With DFT-PBEsol, we obtain for cubic MnVCs₂F₆ (Fm3̄m) (remark: doubtful: two programs disagree under PBEsol) an electron effective mass of 6.30 m_0.

Calculations on Ga7AlN5As3 (P3m1) with HSEsol yield a calculated E_gap of 0.00 eV.

With BLYP, we obtain for orthorhombic PdIrO₄ (Cmmm) (+0.75% biaxial strain in the (001) plane) an electronic DOS in a window of about ±0.2 eV centered on the Fermi energy of 0.818 states/eV per atom, a degree of spin polarisation around EF of 1.10 % and a maximum atom-resolved spin moment of 0.056 Bohr magnetons.

With PET-OMat-S (machine-learned potential), we obtain for orthorhombic ZnPbCd₂STe₃ (Amm2) (remark: without LO-TO splitting) a maximum zone-center phonon frequency (no LO-TO splitting) of 182 cm^-1.

With DFT-PBEsol, we obtain for tetragonal Zn₃La₂Sr (P4/mmm) a cell volume per atom of 26.1 A^3/atom.

Calculations on orthorhombic BiSbTe₃ (Pmn2₁) with rVV10 yield a mh* (harmonic average over directions) of 0.356 m_0. Experiment gives BiSbTe3 (R-3m) a hole mass of 0.14 m_e (single crystal, cyclotron mass, field normal to sample surface, p-type metallic sample, Shubnikov-de Haas oscillations).

With PET-MAD-S 1.6+D3(BJ) (machine-learned potential), we obtain for BaSrMgP2 (Cm) a VRH shear modulus G of 28.84 GPa, a Young's modulus E in the Hill approximation of 70.97 GPa, a Γ-point frequency of the computational cell's topmost phonon branch of 321.2 cm^-1, a Ba₂MgP₂–Sr₂MgP₂ mixing energy (Cmc21 endmembers as reference) of 9.837 meV atom⁻¹, a Poisson's ratio (Hill) of 0.230 and a polycrystalline longitudinal sound velocity of 4.750 km s⁻¹.

With HSEsol, we obtain for rhombohedral Ga₂B₂As₃Sb (R3m) an electron effective mass of 0.17 m_0.

With LDA (VWN), we obtain for TiP-type ZrAs (P63/mmc) (at 2.5 GPa) an electronic DOS in a window of about ±0.2 eV centered on the Fermi energy of 0.318 states/eV per atom.

With hybrid DFT (HSE06), we obtain for monoclinic ordered ZnSiPSb₀.₅As₀.₅ (C2) a cell volume per atom of 21.6 A^3/atom.

With DFT (LDA), we obtain for rhombohedral Zr₃N₂ (R3̄m) (at 1.5 GPa) a calculated E_gap of 0.00 eV.

Calculations on cubic Mo₂MgO₄ (Fd3̄m) with DFT (LDA) (remark: doubtful: it includes the strain energy of another functional's geometry) yield a formation enthalpy of -2.19 eV/atom.